Calculated properties

YTe2 (P4/nmm) / r2SCAN+SOC (remark: doubtful: it includes the strain energy of another functional's geometry) / formation energy per atom -1.35 eV per atom
PdPtScZr (#216) / GGA-PBEsol / formation energy per atom -0.92 eV per atom
BaBiO₆SnSr (#216) / AM05 (remark: doubtful: it includes the strain energy of another functional's geometry) / formation energy per atom -1.89 eV per atom
ordered InP₀.₁₂₅As₀.₃₇₅Sb₀.₅ (#25) / LAK (remark: doubtful: it includes the strain energy of another functional's geometry) / formation energy per atom -0.35 eV per atom
La₃RuTe (#12) / HSE06 hybrid DFT (remark: doubtful: it includes the strain energy of another functional's geometry) / formation energy per atom -0.87 eV per atom
PtSe₈Sn₂Zr (#5) / HSE06 hybrid DFT (remark: doubtful: it includes the strain energy of another functional's geometry) / formation energy per atom -0.66 eV per atom
Ge₂Si₅Sn₅ (#6) / rVV10 (remark: doubtful: it includes the strain energy of another functional's geometry) / formation energy per atom 0.18 eV per atom
Al₃TiZr₂ (#194) / rev-vdW-DF2 (remark: doubtful: it includes the strain energy of another functional's geometry) / formation energy per atom -0.43 eV per atom